r2SCAN run on ZnKP (P-6m2, No. 187), (11-20)-oriented surface, 10.1 Å film finished: surface formation energy = 0.59 J m⁻²
r2SCAN+D3(BJ) run on YAu2Al2 (I4/mmm), (100) surface, 4.1 Å film finished: surface formation energy = 1.64 J m⁻²
MACE-MPA-0 (machine-learned potential) run on CsCl-type AlY, (110)-oriented surface, 7.6 Å film finished: surface formation energy = 1.09 J m⁻²
PET-MAD-S 1.6 (machine-learned potential) run on YLaS2 (R-3m, No. 166), (11-20)-oriented surface, 7.9 Å film finished: surface formation energy = 1.19 J m⁻²
r2SCAN run on In2Au3Sb (Cmcm, No. 63), (010)-oriented surface, 11.1 Å film finished: surface formation energy = 0.67 J m⁻²
PBEsol run on Ga2Y4O (I4/mmm, No. 139), (100)-oriented surface, 11.2 Å film finished: surface formation energy = 1.17 J m⁻²
PBEsol run on beta-nickel pyrophosphate, (110)-oriented surface, 9.9 Å film (remark: not the ground state) finished: surface formation energy = 0.47 J m⁻²
r2SCAN+SOC run on ZnFrAs (P-6m2, No. 187), (11-20)-oriented surface, 10.6 Å film (remark: doubtful: it includes the strain energy of another functional's geometry) finished: surface formation energy = 0.30 J m⁻²